Cs2CrSe3 in Cmcm was studied in r2SCAN+rVV10, where its energy of formation equals -1.1 eV/atom.
NaUSiO5 in C2/c, monoclinic was studied in r2SCAN+U, where its energy of formation equals -3.1 eV/atom.